DFT results

At the HSE level, a Mg atom occupying an In lattice site in bixbyite In2O3 in No. 206 (charge 0, spin 1/2, on the In site with 6 O at a mean 2.19 Å, about C2 symmetry, nucleus: In with 6 O at 2.17 to 2.23 Å, 4.74 Å from the atom with the most spin, mean of 2 alike) (remark: a lower, rearranged state exists) shows a CQ(¹¹⁵In) of 156 MHz, an EFG asymmetry parameter η of 0.26 and a spin density integrated over the atom's Voronoi cell of 0.000 electrons.
According to PBEsol on HSE06 geometries, an O vacancy next to a N atom occupying an O lattice site in InGaZnO4 in No. 10 (Ga and Zn ordered in rows, charge 0, spin 1/2, on the O site with 2 Ga and 2 Zn at a mean 1.99 Å and the O site with 2 Ga and 2 Zn at a mean 2.03 Å, about C1 symmetry, nucleus: In with 6 O at 2.16 to 2.24 Å, 4.85 Å from the atom with the most spin) (remark: this charge is never the stable one) has a CQ(¹¹⁵In) of 181 MHz and a spin density integrated over the atom's Voronoi cell of 0.003 electrons.